First-principles data

DFT (r2SCAN) run on Dy2Au2In intermetallic in #127 finished: abs. cross section per particle volume (small sphere in water, 400–700 nm) = 20 μm²/μm³, abs. cross section per particle volume (small sphere in water, 700–1350 nm) = 4.4 μm²/μm³
DFT (r2SCAN) run on magnesium nickel boride (MgNi3B2) in #181 finished: abs. cross section per particle volume (small sphere in water, 400–700 nm) = 18 μm²/μm³, abs. cross section per particle volume (small sphere in water, 700–1350 nm) = 5.6 μm²/μm³
DFT (r2SCAN) run on hafnium titanium tin carbide (HfTiSnC) in #164 finished: abs. cross section per particle volume (small sphere in water, 400–700 nm) = 13 μm²/μm³, abs. cross section per particle volume (small sphere in water, 700–1350 nm) = 6.6 μm²/μm³
DFT (r2SCAN) run on barium yttrium bismuth oxide (Ba4YBi3O12) in #229 finished: abs. cross section per particle volume (small sphere in water, 400–700 nm) = 9.3 μm²/μm³, abs. cross section per particle volume (small sphere in water, 700–1350 nm) = 3.8 μm²/μm³
DFT (r2SCAN) run on Rh2CuZn intermetallic in #123 finished: abs. cross section per particle volume (small sphere in water, 400–700 nm) = 18 μm²/μm³, abs. cross section per particle volume (small sphere in water, 700–1350 nm) = 4.5 μm²/μm³
DFT (r2SCAN) run on palladium bismuth telluride (Pd6Bi2Te) in #71 finished: abs. cross section per particle volume (small sphere in water, 400–700 nm) = 17 μm²/μm³, abs. cross section per particle volume (small sphere in water, 700–1350 nm) = 7.2 μm²/μm³
DFT (r2SCAN) run on Y2Pt5Cu2Au intermetallic in #127 finished: abs. cross section per particle volume (small sphere in water, 400–700 nm) = 13 μm²/μm³, abs. cross section per particle volume (small sphere in water, 700–1350 nm) = 4.2 μm²/μm³
DFT (r2SCAN) run on 6H-perovskite Ba3ZrIr2O9 finished: abs. cross section per particle volume (small sphere in water, 400–700 nm) = 5.6 μm²/μm³, abs. cross section per particle volume (small sphere in water, 700–1350 nm) = 2.9 μm²/μm³
DFT (r2SCAN) run on Y2Ag3Zn intermetallic in #69 finished: abs. cross section per particle volume (small sphere in water, 400–700 nm) = 35 μm²/μm³, abs. cross section per particle volume (small sphere in water, 700–1350 nm) = 3.9 μm²/μm³
DFT (r2SCAN) run on BaRuGa2Al intermetallic in #123 finished: abs. cross section per particle volume (small sphere in water, 400–700 nm) = 9.9 μm²/μm³, abs. cross section per particle volume (small sphere in water, 700–1350 nm) = 4.0 μm²/μm³
DFT (r2SCAN) run on nickel antimonide (Ni8Sb) in #139 finished: abs. cross section per particle volume (small sphere in water, 400–700 nm) = 18 μm²/μm³, abs. cross section per particle volume (small sphere in water, 700–1350 nm) = 3.8 μm²/μm³
DFT (r2SCAN) run on scandium indium germanide (Sc5InGe2) in #140 finished: abs. cross section per particle volume (small sphere in water, 400–700 nm) = 19 μm²/μm³, abs. cross section per particle volume (small sphere in water, 700–1350 nm) = 6.2 μm²/μm³